Computed values

Task: estimate the ωB97X-D3(BJ) result for gaseous BMe2(Me-amd)⁻ (doublet, anion of: (N,N'-dimethylacetamidinato)dimethylborane) (remark: the ion is at best metastable).
Answer: B partial atomic charge (Hirshfeld) 0.07 e, q$_{Hirshfeld}$ per Me ligand -0.21 e, Hirshfeld population analysis charge on the N,N'-dimethylacetamidinato ligand -0.65 e, Hirshfeld spin density on B 0.03, sum of Hirshfeld atomic spin populations within each CH3 ligand 0.02 and Hirshfeld spin population on the N,N'-dimethylacetamidinato ligand 0.94